α-Al2O3 (R-3c), Mg on Al's site next to Zr on Al's site, charge +1, spin 1/2, about C1 symmetry, nucleus: Zr with 6 O at 1.98 to 2.18 Å, part of the defect, 4.33 Å from the atom with the most spin by DD-PBE0 on HSE06 geometries (remark: the isotropic part lacks core polarization) => axial ⁹¹Zr hyperfine coupling b (A∥ = a + 2b) -0.25 MHz
HfZrO4 (Pc), C on O's site next to C on O's site, polar orthorhombic phase, Hf and Zr in alternate (001) planes, charge -1, spin 1/2, on the O site with 2 Hf and 2 Zr at a mean 2.19 Å and the O site with 2 Hf and 2 Zr at a mean 2.19 Å, about C1 symmetry, nucleus: Zr with 6 O at 2.04 to 2.76 Å and 2 C at 2.17 to 2.21 Å, 2.21 Å from the atom with the most spin by DD-PBE0 on HSE06 geometries (remark: hardly checked against measurements for such a metal; this charge is never the stable one; the isotropic part lacks core polarization) => axial ⁹¹Zr hyperfine coupling b (A∥ = a + 2b) 1.03 MHz
zircon-type ZrSiO4, (F_{O}–La_{Zr}) defect complex, charge -1, spin 1/2, about Cs symmetry, nucleus: Zr with 7 O at 2.14 to 2.35 Å and 1 F at 2.38 Å, with the most spin by DFT-HSE06 (remark: hardly checked against measurements for such a metal; this charge is never the stable one; the orbital term is left out, and may be large; the isotropic part lacks core polarization) => axial ⁹¹Zr hyperfine coupling b (A∥ = a + 2b) 27.4 MHz
m-ZrO2, (C_{O}–Sc_{Zr}) defect complex, charge 0, spin 1/2, on the O site with 3 Zr at a mean 2.09 Å, about C1 symmetry, nucleus: Zr with 6 O at 2.04 to 2.34 Å and 1 C at 2.41 Å, 2.41 Å from the atom with the most spin by r²SCAN on HSE06 geometries (remark: this charge is never the stable one; the isotropic part lacks core polarization; in a test radical the isotropic part was over 25% off the all-electron value) => axial ⁹¹Zr hyperfine coupling b (A∥ = a + 2b) -4.16 MHz
monoclinic HfO2, (N_{O}–Zr_{Hf}) defect complex, charge 0, spin 1/2, on the O site with 3 Hf at a mean 2.08 Å, about C1 symmetry, nucleus: Zr with 6 O at 2.04 to 2.25 Å and 1 N at 2.19 Å, part of the defect, 2.19 Å from the atom with the most spin by DD-PBE0 on HSE06 geometries (remark: this charge is never the stable one; the isotropic part lacks core polarization) => axial ⁹¹Zr hyperfine coupling b (A∥ = a + 2b) 0.56 MHz
quartz (SiO2) (P3_221), (B_{Si}–Zr_{Si}) defect complex, charge 0, spin 1/2, about C1 symmetry, nucleus: Zr with 5 O at 1.91 to 2.84 Å, part of the defect, 2.06 Å from the atom with the most spin by PBEsol on HSE06 geometries (remark: the isotropic part lacks core polarization) => axial ⁹¹Zr hyperfine coupling b (A∥ = a + 2b) -5.22 MHz